SO3 in P21/c was studied in r2SCAN+D3(BJ), where its lowest optical phonon frequency at Γ (imaginary shown as negative) equals 47.53 1/cm. Within PET-OMAD-S (machine-learned potential), Mg2HgZn2Te5 in R3m is found to have a lowest optical phonon frequency at Γ (imaginary shown as negative) of 15.56 1/cm.